According to r2SCAN meta-GGA, rhombohedral La4ScGaAl2O12 [R-3] has a density of 6.49 g/cm³, an energy above competing phases of 19 meV/atom and a cohesive energy of 6.69 eV/atom.
According to r2SCAN meta-GGA, the (100) facet of cubic ScWC [F-43m] has a surface energy of 1.67 J/m2.
At the r2SCAN meta-GGA level, monoclinic KBaPb2Hf2TiTaS12 [Pm] shows a net moment of 0.00 μB/atom.
According to r2SCAN meta-GGA, orthorhombic LiNi7O8 [Cmmm] (remark: the magnetic order is undecided) has a net moment of 0.06 μB/atom.
According to PBE0, tetragonal Cs2MgHfO4 [I-4] has a static permittivity of 11.8.
At the r2SCAN+D4 level, rhombohedral LiCuTe [R-3m] shows a net moment of 0.00 μB/atom.
At the HSE06 hybrid DFT level, Sb8O8BrCl3F4 [P1] shows a calculated least direct gap of 4.30 eV.
According to Boltzmann equation in PET-OMat, on a structure that the potential relaxed and DFT didn't, cubic Mg3NiO4 [Pm-3m] (temperature: 300) has a mean lattice thermal conductivity at 300 K by the Boltzmann equation in a learned potential of 26.98 W/(m K), a lattice thermal conductivity in its best direction at 300 K by the Boltzmann equation in a learned potential of 26.98 W/(m K), a lattice thermal conductivity in its worst direction at 300 K by the Boltzmann equation in a learned potential of 26.98 W/(m K), a ratio of the best direction's lattice thermal conductivity to the worst's at 300 K by the Boltzmann equation in a learned potential of 1.00, a mean lattice thermal conductivity with one isotope of each element at 300 K by the Boltzmann equation in a learned potential of 28.18 W/(m K) and a mean width of the phonons, as a share of their frequency, at 300 K by the Boltzmann equation in a learned potential of 1.20 %.
At the the Boltzmann equation for a metal (r2SCAN, scaled by Ziman's formula, with PBEsol's spin-orbit correction) level, LiPtCu6 [Fm-3m] (spin-orbit: if heavy) shows a phonon-limited resistivity at 77 K by Ziman's formula in r2SCAN, with any correction for spin-orbit coupling of 1.00 μΩ cm.
At the r2SCAN+rVV10 level, monoclinic OsAs4 [P21/c] shows a density of 8.70 g/cm³, an energy above competing phases of 80 meV/atom and a cohesive energy of 4.26 eV/atom.
According to HSE06 hybrid DFT, cubic LiTaOsSi [F-43m] has a volume of 13.7 Å³/atom.
According to r2SCAN meta-GGA, cubic Ba2CdNbO6 [Fm-3m] has a root-mean-square Fermi velocity of 3.13 10⁵ m/s, a plasma frequency along a of 2.49 eV, a plasma frequency along b of 2.49 eV and a plasma frequency along c of 2.49 eV.
According to r2SCAN meta-GGA, Mg3In2GaAs3Se3 [Pm] has a bulk modulus of 54 GPa.
According to r2SCAN+rVV10, the (01-14) facet of trigonal Ca3Y3Bi2Se4 [P-3m1] has a work function of 2.90 eV.
According to r2SCAN+rVV10, monoclinic As2Se2S [P21] has a density of 4.26 g/cm³, an energy above competing phases of 27 meV/atom and a cohesive energy of 3.05 eV/atom.
At the r2SCAN meta-GGA level, TiNb2O3 [P4/mmm] shows a net moment of 0.00 μB/atom.